Calculated properties

Crystal	Symmetry	Case	Method	Remark	Result
oxygen vacancy in amorphous indium–gallium–zinc oxide (In:Ga:Zn atomic ratio 2:3:1)	-	174-atom supercell, sample 4	HSE06 (relaxed in HSE06) + transition-state theory with r2SCAN prefactors	a learned potential made the glass; not checked against measurements; corrected for the glass's own relaxation	Arrhenius pre-exponential of the diffusivity as log10(D_0 in cm²/s), q = +2, T = 100–400 °C -0.9
ZrSi2	Cmcm	free-standing 1.32 nm diameter [001] nanowire, 30 atoms per repeat, as Zr10Si20, 300 K, current along the wire	r2SCAN	not checked against measurements	G_ball 3.91 G₀; G_ballistic/A 0.221 ×10¹⁵ S/m²; Sharvin conductance per unit area relative to the bulk value 0.590; conductivity normalised by its bulk value at the same constant τ 0.402